{"compound": "Pd5Ag2Au5", "space_group": "C2/m", "method": "r2SCAN meta-GGA", "DOS at the Fermi level (SOC included) [per eV per atom]": 0.41}
{"compound": "tetragonal CaMgSn2", "space_group": "P4/mmm, No. 123", "method": "r2SCAN meta-GGA", "DOS at the Fermi level (SOC included) [per eV per atom]": 0.39}
{"compound": "monoclinic As2P3SbSc6", "space_group": "C2/m, No. 12", "method": "r2SCAN meta-GGA", "DOS at the Fermi level (SOC included) [per eV per atom]": 0.13}
{"compound": "rhombohedral InIrSnSr", "space_group": "R3m, No. 160", "method": "r2SCAN meta-GGA", "DOS at the Fermi level (SOC included) [per eV per atom]": 0.47}